{"formula": "ZnNi2O4", "sg": "I41/a, no. 88", "case": "(101) surface, Ni termination above Zn", "xc": "DFT (r2SCAN)", "vacuum work function [eV]": 2.99}
{"formula": "BaSrMg2", "sg": "Fm-3m", "case": "(111) surface, ending in half a plane of Sr over Mg", "xc": "DFT (r2SCAN)", "vacuum work function [eV]": 2.62}
{"formula": "Y4RhAl", "sg": "F-43m, no. 216", "case": "(100) surface, 4 Y termination above Y", "xc": "DFT (r2SCAN)", "vacuum work function [eV]": 2.90}
{"formula": "Ca2Pd2Sb", "sg": "C2/c", "case": "(001) surface, ending in Ca over Pd", "xc": "DFT (r2SCAN)", "vacuum work function [eV]": 2.59}
{"formula": "L12 TiIr3", "sg": "Pm-3m", "case": "(100) surface, ending in 2 Ir over TiIr", "xc": "DFT (r2SCAN)", "vacuum work function [eV]": 5.05}
{"formula": "Mo15S19", "sg": "P63/m, no. 176", "case": "(10-10) surface, S (out of MoS) termination above 2 S, 2 Mo (out of 3 Mo), Mo (out of 3 Mo), 2 S, Mo (out of MoS) and 2 S", "xc": "DFT (r2SCAN)", "vacuum work function [eV]": 5.52}
{"formula": "Y2Fe2Si2C", "sg": "C2/m, no. 12", "case": "(100) surface, half a layer of Y termination above Si", "xc": "DFT (r2SCAN)", "vacuum work function [eV]": 3.51}
{"formula": "cubic Ti2C", "case": "(111) surface, half a layer of C termination above 4 Ti", "xc": "DFT (r2SCAN)", "vacuum work function [eV]": 4.76}
{"formula": "Ba2Ir3PdSb4", "sg": "P-4m2, no. 115", "case": "(101) surface, 2 Ba termination above IrSb", "xc": "DFT (r2SCAN)", "vacuum work function [eV]": 1.68}
{"formula": "Li(O2)4", "sg": "P2/m, no. 10", "case": "(010) surface, half a layer of O termination above 2 O and LiO2", "xc": "r²SCAN+rVV10", "vacuum work function [eV]": 5.57}
{"formula": "Gd5Fe2B6", "sg": "R-3m, no. 166", "case": "(10-11) surface, Gd termination above 2 B and Fe", "xc": "DFT (r2SCAN)", "vacuum work function [eV]": 2.67}
{"formula": "Heusler Ni2MnIn", "case": "(111) surface, half a layer of Ni termination above Mn", "xc": "DFT (r2SCAN)", "vacuum work function [eV]": 4.22}
{"formula": "Sr4MgFe3O12", "sg": "Im-3m, no. 229", "case": "(211) surface, half a layer of O termination above Sr2MgFeO2", "xc": "DFT (r2SCAN)", "vacuum work function [eV]": 5.32}
{"formula": "Hf3Al4C6", "sg": "R-3m, no. 166", "case": "(10-11) surface, C termination above Hf and Al", "xc": "DFT (r2SCAN)", "vacuum work function [eV]": 4.69}
{"formula": "Pt2Mo-type MoNi2", "sg": "Immm, no. 71", "case": "(011) surface, Ni termination above Mo", "xc": "DFT (r2SCAN)", "vacuum work function [eV]": 5.06}
{"formula": "Sr2Ni3CuSi2", "sg": "P3m1, no. 156", "case": "(10-11) surface, Si termination above Ni", "xc": "DFT (r2SCAN)", "vacuum work function [eV]": 3.96}
{"formula": "ordered Ba0.8Sr0.2SnO3", "sg": "P4/mmm, no. 123", "case": "(102) surface, SrO termination above SnO2", "xc": "DFT (r2SCAN)", "vacuum work function [eV]": 4.72}
{"formula": "MnPt7", "sg": "Fm-3m, no. 225", "case": "(111) surface, 4 Pt termination above MnPt3", "xc": "DFT (r2SCAN)", "vacuum work function [eV]": 5.63}
{"formula": "Rh5Ge3", "sg": "Pbam, no. 55", "case": "(110) surface, Ge termination above Rh", "xc": "DFT (r2SCAN)", "vacuum work function [eV]": 4.58}
{"formula": "LaAsO", "sg": "P21/m", "case": "(001) surface, ending in La over O", "xc": "DFT (r2SCAN)", "vacuum work function [eV]": 3.26}
{"formula": "UAu2Al", "sg": "Pnma, no. 62", "case": "(100) surface, 2 Au termination above Al", "xc": "DFT (r2SCAN)", "vacuum work function [eV]": 4.33}
{"formula": "ordered Ba0.5Sr0.5GaSi", "sg": "P-3m1, no. 164", "case": "(0001) surface, Ba termination above Ga", "xc": "DFT (r2SCAN)", "vacuum work function [eV]": 2.72}
{"formula": "ScPtIn", "sg": "P-62m", "case": "(11-21) surface, ending in half a plane of Pt over In", "xc": "DFT (r2SCAN)", "vacuum work function [eV]": 4.16}
{"formula": "SrNi2Ge", "sg": "P63/mmc, no. 194", "case": "(10-10) surface, SrNi2 termination above SrNi2", "xc": "DFT (r2SCAN)", "vacuum work function [eV]": 3.06}